Computed values

amorphous indium gallium zinc oxide with an atomic ratio of In:Ga:Zn = 1:4:1, O atom (bonded to 1 In, 1 Ga and 1 Zn; 2.76 Å from the defect) at interstitial H (charge +1; as a hydroxyl; nearest metals Ga at 2.4 Å, Ga at 2.4 Å, Ga at 2.8 Å, Zn at 3.0 Å and Ga at 3.1 Å) by HSE06 on r2SCAN geometries (remark: such values missed their lab check; a learned potential made the glass) => quadrupole coupling C_Q of ¹⁷O 4.41 MHz
amorphous InGaZnO₄ (a-InGaZnO₄), Ga atom (bonded to 4 O; 3.94 Å from the defect) at an O vacancy with one H 2.3 Å away (charge -1; as H on metal; the missing O was bonded to 3 In and 1 Ga; the metals nearest to the vacant site are In at 1.9 Å, In at 1.9 Å, Ga at 2.1 Å, In at 2.6 Å and Ga at 3.6 Å) by r²SCAN (remark: not checked against measurements; a learned potential made the glass; it may ionize in a larger cell; metals trap two of the electrons, and in HSE06 such forms are almost never as stable as charge +1; without the cell's charged background, about 0.2 eV higher per unit of positive charge; with the core hole its sign may differ) => initial-state Ga 1s binding-energy shift (relative to its element's mean in the defect-free film) 0.17 eV, initial-state Ga 1s binding-energy shift (relative to the same atom without the defect) 0.01 eV
gaseous Rh(SiH3)(CO)4, name: tetracarbonyl(silyl)rhodium by G0W0@ωB97X-D3(BJ)//ωB97X-D3(BJ) (remark: not checked against measurements) => binding energy of occupied level 1 (counted from the highest, with levels of like energy grouped) 8.9 eV, binding energy of occupied level 2 (counted from the highest, with levels of like energy grouped) 10.1 eV, binding energy of occupied level 3 (counted from the highest, with levels of like energy grouped) 10.8 eV, binding energy of occupied level 4 (counted from the highest, with levels of like energy grouped) 12.4 eV, binding energy of occupied level 5 (counted from the highest, with levels of like energy grouped) 15.7 eV, binding energy of occupied level 6 (counted from the highest, with levels of like energy grouped) 16.1 eV
Hf interstitial in a-Ru₅₀Zr₅₀, seeded in the largest open-volume sites and relaxed, site-averaged by r²SCAN (remark: not checked against measurements; a learned potential made the glass) => solution energy (against bulk Hf) -0.18 eV
GaN, defect pair of a substitutional Be impurity at the Ga site and a substitutional Al impurity at the Ga site (BeGa–AlGa), charge -1, atom: N with 1 Be at 1.85 Å, 1 Al at 1.88 Å and 2 Ga at 1.93 Å, 1.9 Å from the defect by HSE06 ΔSCF on r2SCAN geometries (remark: such values missed their lab check) => core-level N 1s binding-energy shift (relative to the perfect crystal) -0.96 eV
aqueous-phase scission of the Si-O linkage by H₂PO₄⁻ in the Si(OSiH₃)(CH₃)₂-OSiH₃ cluster representing an organosilicate low-κ dielectric, plus 3 explicit H2O, etchant conc. 1 M, proceeding associatively by r2SCAN-D4/SMD//B3LYP-D4 (remark: this method missed its lab check) => Gibbs energy of the reactant complex relative to the separated reactants (25 °C) 24.5 kJ/mol, Gibbs energy of the intermediate relative to the separated reactants (adduct, 25 °C) 79.6 kJ/mol, Gibbs energy of the second transition state relative to the separated reactants (Si-O breaks and H transfer, 25 °C) 79.8 kJ/mol, Gibbs energy of the product complex relative to the separated reactants (25 °C) 15.1 kJ/mol
monoclinic P21/c HfO₂ co-doped with Al (9.38%) and P (9.38%) on the cation sublattice, σ = 0, single SQS configuration, Hf₂₆Al₃P₃O₆₄ by r²SCAN => mean static permittivity (at fixed strain) 17.4, lowest principal static permittivity (at fixed strain) 14.5, middle principal static permittivity (at fixed strain) 16.5, highest principal static permittivity (at fixed strain) 21.2
α-cristobalite SiO₂(101) surface with 4.9 single silanol groups/nm², reaction O-B(OEt)2* + H2O → O-B(OH)(OEt)* + EtOH (co-reactant's ligand exchange; following O-H* + B(OEt)3 → O-B(OEt)2* + EtOH; the grafted B is bonded to one O of the surface), A_cell = 1.63 nm² by HSE06-D3(BJ)//r2SCAN+rVV10 with a CCSD(T) cluster correction (remark: r2SCAN+rVV10 missed its lab check on barriers) => activation barrier (from the adsorbed state) 0.92 eV, transition-state energy (relative to the separated reactants) 0.22 eV, reverse barrier (from the adsorbed products) 0.75 eV, overall barrier (largest rise from any state to a later one, desorption included) 1.03 eV